Calculated properties

| crystal | symmetry | case | theory | calculated E$_g$ (direct) [eV] |
|---|---|---|---|---|
| SnSSe | P3m1 | +2.4% biaxial strain in the (0001) plane, other dimensions held | PBE0@PBE | 2.000 |
| YTaBr$_7$Cl | #1 | under biaxial strain of -1.2% in the (100) plane | r2SCAN meta-GGA | 1.845 |